First-principles data

[DFT-LDA] ScAuGe (P6_3mc), (0001) in-plane biaxial strain of -0.5% (remark: doubtful): N(E) within ~0.2 eV of E_F = 0.184 states/eV per atom
[RPBE] delta-AuSn (P63/mmc), +1% biaxial strain in the (11-20) plane: N(E) within ~0.2 eV of E_F = 0.318 states/eV per atom, mean carrier speed at the Fermi energy = 11.50 10⁵ m/s
[DFT (PBEsol)] rock-salt NbC (Fm-3m), +1.2% uniaxial strain along [110]: N(E) within ~0.2 eV of E_F = 0.365 states/eV per atom, mean carrier speed at the Fermi energy = 8.067 10⁵ m/s, free-carrier plasma energy averaged over all directions = 7.557 eV, direction-averaged ρλ = 7.078 10⁻¹⁶ Ω m², E(ε) − E(0) = 2.480 meV/atom, uniaxial stress σ (positive in tension) = 5.868 GPa
[DFT (r2SCAN)] C54-TiSi2: N(E) within ~0.2 eV of E_F = 0.339 states/eV per atom, free-carrier plasma energy averaged over all directions = 5.372 eV, direction-averaged ρλ = 12.09 10⁻¹⁶ Ω m² [measured: plasma energy = 4.2 eV (optical)]